Task: estimate the r2SCAN result for Ru$_2$Si$_3$ in P$\bar{3}$m1, trigonal.
Answer: formation energy -0.38 eV per atom